Simulation summary

[ωB97M-V on a saddle from the learned potential OrbMol-v2] oxidative addition reaction Ru(C6H6) + SiH4 → RuH(C6H6)(SiH3) in the gas phase (remark: not checked against measurements; DFT didn't confirm this saddle): transition-state electronic energy relative to the separated reactants (singlet path) = 31.6 kJ/mol
[r2SCAN-D4 on a saddle from the learned potential OrbMol-v2] homogeneous gas-phase silylation step TaBr5 + Si2H6 → Ta(SiH3)Br4 + SiH3Br (remark: not checked against measurements; DFT didn't confirm this saddle): transition-state electronic energy relative to the separated reactants (singlet path) = 116.7 kJ/mol
[PW6B95-D3(BJ) on a saddle from the learned potential OrbMol-v2] gas-phase oxygen atom transfer reaction WO3 + CO → WO2 + CO2 (remark: not checked against measurements; DFT didn't confirm this saddle): transition-state electronic energy relative to the separated reactants (singlet path, step 2 of 2) = -4.1 kJ/mol
[r2SCAN-D4 on a saddle from the learned potential OrbMol-v2] gas-phase formation of Ti(C2H5)Cl3 and Zn(C2H5)Cl from TiCl4 and Zn(C2H5)2 via ligand exchange (remark: not checked against measurements; DFT didn't confirm this saddle): transition-state electronic energy relative to the separated reactants (singlet path) = -2.9 kJ/mol
[PBE0-D3(BJ) on a saddle from the learned potential OrbMol-v2] gas-phase reaction between MoO2I2 and SiF2 yielding the insertion product MoO2(SiF2I)I (remark: not checked against measurements; DFT didn't confirm this saddle): transition-state electronic energy relative to the separated reactants (singlet path, step 1 of 2) = -23.2 kJ/mol, transition-state electronic energy relative to the separated reactants (singlet path, step 2 of 2) = -79.6 kJ/mol
[ωB97M-V on a saddle from the learned potential OrbMol-v2] gas-phase oxidative addition IrCp(CO) + Si2H6 → Ir(SiH3)2Cp(CO) (remark: not checked against measurements; DFT didn't confirm this saddle; strong spin-orbit coupling is left out): transition-state electronic energy relative to the separated reactants (triplet path) = -13.2 kJ/mol
[r2SCAN-D4 on a saddle from the learned potential OrbMol-v2] the gas-phase oxidative addition CoCp(CO) + CH4 → CoH(CH3)Cp(CO) (remark: not checked against measurements; DFT didn't confirm this saddle): transition-state electronic energy relative to the separated reactants (triplet path) = 162.0 kJ/mol
[ωB97M-V on a saddle from the learned potential OrbMol-v2] gas-phase ligand exchange Rh(Me-amd)(CO)2 + AlH3 → RhH(CO)2 + AlH2(Me-amd), Me-amd: N,N'-dimethylacetamidinate (remark: not checked against measurements; DFT didn't confirm this saddle): transition-state electronic energy relative to the separated reactants (singlet path, step 2 of 2) = -178.3 kJ/mol
[ωB97M-V on a saddle from the learned potential OrbMol-v2] the gas-phase oxidative addition Ru(C6H6) + H2 → RuH2(C6H6) (remark: not checked against measurements; DFT didn't confirm this saddle): transition-state electronic energy relative to the separated reactants (singlet path) = 33.4 kJ/mol, transition-state electronic energy relative to the separated reactants (triplet path, step 1 of 2) = -8.1 kJ/mol
[r2SCAN-D4 on a saddle from the learned potential OrbMol-v2] gas-phase formation of SnCl3I and AlClI2 from SnCl4 and AlI3 via ligand exchange (remark: not checked against measurements; DFT didn't confirm this saddle): transition-state electronic energy relative to the separated reactants (singlet path) = -40.2 kJ/mol
[r2SCAN-D4 on a saddle from the learned potential OrbMol-v2] the gas-phase oxidative addition Ru(PhEt) + CH3CH2I → Ru(C2H5)(PhEt)I, PhEt: ethylbenzene (remark: not checked against measurements; DFT didn't confirm this saddle; backside and radical paths weren't searched): transition-state electronic energy relative to the separated reactants (singlet path) = -62.0 kJ/mol, transition-state electronic energy relative to the separated reactants (triplet path) = -90.3 kJ/mol
[PW6B95-D3(BJ) on a saddle from the learned potential OrbMol-v2] homogeneous gas-phase silylation step MoOCl4 + Si2H6 → MoO(SiH3)Cl3 + SiH3Cl (remark: not checked against measurements; DFT didn't confirm this saddle): transition-state electronic energy relative to the separated reactants (singlet path) = 138.9 kJ/mol
[r2SCAN-D4 on a saddle from the learned potential OrbMol-v2] gas-phase oxidative addition Ru(tmm)(CO)2 + HI → RuH(tmm)I(CO)2, tmm: trimethylenemethane (remark: not checked against measurements; DFT didn't confirm this saddle): transition-state electronic energy relative to the separated reactants (triplet path) = 87.3 kJ/mol
[PBE0-D3(BJ) on a saddle from the learned potential OrbMol-v2] gas-phase oxidative addition Rh(EtCp) + H2 → RhH2(EtCp) (remark: not checked against measurements; DFT didn't confirm this saddle): transition-state electronic energy relative to the separated reactants (triplet path, step 1 of 2) = -2.1 kJ/mol
[PW6B95-D3(BJ) on a saddle from the learned potential OrbMol-v2] gas-phase formation of IrH(CO)3 and CH2CHCH2SiH2SiH3 from Ir(CH2CHCH2)(CO)3 and Si2H6 via ligand exchange (remark: not checked against measurements; DFT didn't confirm this saddle): transition-state electronic energy relative to the separated reactants (singlet path, step 1 of 2) = 20.9 kJ/mol
[ωB97M-V on a saddle from the learned potential OrbMol-v2] ScCl3 + SiCl3 → ScCl2 + SiCl4 (abstraction, gas phase) (remark: not checked against measurements; DFT didn't confirm this saddle): transition-state electronic energy relative to the separated reactants (doublet path) = -34.9 kJ/mol
[PW6B95-D3(BJ) on a saddle from the learned potential OrbMol-v2] addition channel of the gas-phase MoO2I2 + NH3 reaction leading to Mo(NH2O)(OH)I2 (remark: not checked against measurements; DFT didn't confirm this saddle): transition-state electronic energy relative to the separated reactants (singlet path) = 348.4 kJ/mol
[PBE0-D3(BJ) on a saddle from the learned potential OrbMol-v2] the gas-phase ligand exchange WH2Cp2 + AlCl3 → WH2CpCl + AlCpCl2 (remark: not checked against measurements; DFT didn't confirm this saddle): transition-state electronic energy relative to the separated reactants (singlet path, step 2 of 2) = 108.4 kJ/mol
[PW6B95-D3(BJ) on a saddle from the learned potential OrbMol-v2] gas-phase protolysis Ru(C2H5)Cp(CO)2 + HCl → RuCpCl(CO)2 + C2H6 (remark: not checked against measurements; DFT didn't confirm this saddle): transition-state electronic energy relative to the separated reactants (singlet path, step 2 of 2) = 46.2 kJ/mol
[r2SCAN-D4 on a saddle from the learned potential OrbMol-v2] gas-phase oxidative addition RhCp + CH4 → RhH(CH3)Cp (remark: not checked against measurements; DFT didn't confirm this saddle): transition-state electronic energy relative to the separated reactants (triplet path, step 1 of 2) = 243.4 kJ/mol
[PBE0-D3(BJ) on a saddle from the learned potential OrbMol-v2] gas-phase formation of WOCl3I and AlClI2 from WOCl4 and AlI3 via ligand exchange (remark: not checked against measurements; DFT didn't confirm this saddle): transition-state electronic energy relative to the separated reactants (singlet path) = -19.1 kJ/mol
[ωB97M-V on a saddle from the learned potential OrbMol-v2] the gas-phase oxidative addition MoCp2 + H2 → MoH2Cp2 (remark: not checked against measurements; DFT didn't confirm this saddle): transition-state electronic energy relative to the separated reactants (singlet path) = 34.2 kJ/mol
[r2SCAN-D4 on a saddle from the learned potential OrbMol-v2] gas-phase oxygen transfer Ru(C2H5)Cp(CO) + N2O → RuO(C2H5)Cp(CO) + N2 (remark: not checked against measurements; DFT didn't confirm this saddle): transition-state electronic energy relative to the separated reactants (triplet path, step 2 of 2) = 87.5 kJ/mol
[ωB97M-V on a saddle from the learned potential OrbMol-v2] gas-phase reaction between TiBr4 and SiF2 yielding the insertion product Ti(SiBrF2)Br3 (remark: not checked against measurements; DFT didn't confirm this saddle): transition-state electronic energy relative to the separated reactants (singlet path, step 1 of 2) = -2.4 kJ/mol, transition-state electronic energy relative to the separated reactants (singlet path, step 2 of 2) = -39.9 kJ/mol